DFT results

With r²SCAN, we obtain for monoclinic Sr2RuAuZn6 (#12) a volume of 22.2 Å³ per atom.

With HSE, we obtain for orthorhombic Sc2S2Te (#71) (under biaxial strain of +1.5% in the (001) plane) a calculated band gap of 1.73 eV.

Calculations on rhombohedral NbP6O12 (#148) (under biaxial strain of +2.4% in the (0001) plane) with r²SCAN+D3(BJ) yield a lattice constant a of 10.38 Å, a lattice constant c of 9.183 Å, a density of 2.736 g/cm³, a mean distance to the nearest neighbour of 1.632 Å, a shortest distance from P to its first shell of neighbours of 1.593 Å and a longest distance from P to its first shell of neighbours of 1.653 Å.

Calculations on monoclinic Sr2MgBr6 (#12) with rev-vdW-DF2 yield a bulk modulus of 25 GPa.

Calculations on NaHg (Cmcm) (at 4 GPa) with GGA-PBEsol yield a density of states within about 0.4 eV of the Fermi level of 0.364 states/eV per atom.

Calculations on cubic Pd3Al7 (#229) with TM yield a formation energy of -0.45 eV per atom.

With MACE-MPA-0 (machine-learned potential), we obtain for cubic V2CrMn (#225) a shear modulus (Hill average) of 93.22 GPa, a Young's modulus (Hill average) of 246.3 GPa, an elastic constant C11 of 424.2 GPa, an elastic constant C12 of 132.4 GPa, an elastic constant C44 of 68.52 GPa and a Poisson's ratio (Hill average) of 0.321.

Calculations on orthorhombic KAg2AsO4 (#23) with HSE yield a mean electron effective mass of 0.35 electron masses.

With TASK, we obtain for hexagonal TiMo2TaS8 (#187) (ε_[1-100] = -0.8%, uniaxial) a calculated band gap of 0.00 eV.

With rVV10, we obtain for C22H25Br2NO2S2Pb (P-1) a bulk modulus of 10 GPa.

Calculations on RuInSe4 (P21/c) with GGA-PBEsol yield a volume of 21.4 Å³ per atom.

Calculations on trigonal Li2CeN2 (#164) with r²SCAN+D4 yield a calculated band gap of 1.41 eV.

Calculations on tetragonal Ca3Fe2O4Cl2 (#139) with r²SCAN yield a volume of 14.5 Å³ per atom.

With EAM (force field), we obtain for triclinic Pd8Ni3Pt (#1) (uniaxial [100] strain of +1.6%, laterally clamped) an energy relative to the unstrained cell of 2.544 meV/atom and a uniaxial stress, positive in tension of 3.585 GPa.

Calculations on Cu2InBSe4 (Ama2) with r²SCAN0 (remark: doubtful: it includes the strain energy of another functional's geometry) yield an energy relative to the I-4 order of 41.45 meV/atom.

With r²SCAN, we obtain for cubic Ba2FeTaO6 (barium iron tantalate) (#225) (100% unlike-species pairs, P4/mmm ordering) (remark: not the ground state) a density of 7.541 g/cm³, a mean distance to the nearest neighbour of 2.181 Å and a lattice constant a of 8.118 Å.

Calculations on rhombohedral Cr2Ir2C (#166) with GGA-PBEsol yield a density of states within about 0.2 eV of the Fermi level of 0.766 states/eV per atom.

Calculations on triclinic ZrSeTe (#2) with LDA yield a density of states within about 0.4 eV of the Fermi level of 0.230 states/eV per atom.

Calculations on Cd3Hg2ZnTe6 (P3m1) with r²SCAN yield a lowest optical phonon at the zone centre (negative if imaginary) of 17.66 cm⁻¹.

With PET-OMat-S (machine-learned potential), we obtain for rhombohedral CdGaSbSe (#160) a bulk modulus of 42 GPa.

Calculations on Ga5NP4 (Imm2) with PET-OMat-S (machine-learned potential) yield an elastic Debye temperature of 443.2 K.

With LDA, we obtain for Mn (P63/mmc) a density of states within about 0.2 eV of the Fermi level of 1.196 states/eV per atom and a mean Fermi velocity of 3.025 10⁵ m/s.

With DD-r²SCANH, we obtain for tetragonal Cu2InBTe4 (#82) a calculated smallest direct gap of 1.494 eV.

Calculations on tetragonal C2HgN2 (#122) with GLLB-SC yield a mean electron effective mass of 1.59 electron masses.

With HSE06+D3, we obtain for trigonal InSeBr (indium selenobromide) (#156) a volume of 28.9 Å³ per atom.

With HSE, we obtain for HfO (I41md) (remark: doubtful) a calculated band gap of 0.25 eV.

Calculations on Yb3Ag2HgGe3 (Amm2) with HSE12s yield a density of states within about 0.4 eV of the Fermi level of 0.461 states/eV per atom.

With LDA, we obtain for monoclinic ZrTi4Ir (#12) (+2.25% (001) biaxial strain, out-of-plane dimension fixed) a calculated band gap of 0.00 eV.

Calculations on cubic Rb2LiScH6 (#225) with MACE-MPA-0 (machine-learned potential) yield a shear modulus (Hill average) of 11.20 GPa, a Young's modulus (Hill average) of 29.37 GPa, a Poisson's ratio (Hill average) of 0.311, a longitudinal speed of sound in a polycrystal of 4.023 km/s, a transverse speed of sound in a polycrystal of 2.107 km/s and an elastic Debye temperature of 284.1 K.

With rVV10, we obtain for monoclinic Si5H10N2Te2 (#15) (at p = 6 GPa) a hole mass (harmonic mean over directions) of 0.780 m_e.

With GGA-PBEsol, we obtain for trigonal YScAu2Pb2 (#156) (remark: doubtful: the average over energy may be far from the value at the Fermi level itself, and can even change the other way) a density of states within about 0.2 eV of the Fermi level of 0.230 states/eV per atom.

Calculations on orthorhombic MgLa2Co2 (#65) (ε_[001] = +2.4%, uniaxial) with GGA-PBEsol yield a volume of 23.0 Å³ per atom.